Within rev-vdW-DF2, Nb on Mo's site in free-standing monolayer MoS2 (2H) under 2% biaxial tension is found to have a most stable charge with Fermi level in mid gap of -1 e.
Within r2SCAN+rVV10, isolated Ni adatom on an unsupported 1T-PtSe₂ monolayer is found to have a most stable charge with Fermi level in mid gap of 0.00 e.
the O_Te/V_Te complex (vacancy on the opposite side of the layer) in free-standing monolayer 2H-MoTe₂ was studied in DFT-HSE06 (remark: a charge is only barely stable), where its most stable charge with Fermi level in mid gap equals 0.00 e, its highest stable charge equals 1 e and its lowest stable charge equals -1 e.
Within DFT-HSE06, Au_ads on the S surface of free-standing monolayer 2H-MoSSe (Janus) is found to have a most stable charge with Fermi level in mid gap of 0.00 e, a highest stable charge of 1 e and a lowest stable charge of 0.00 e.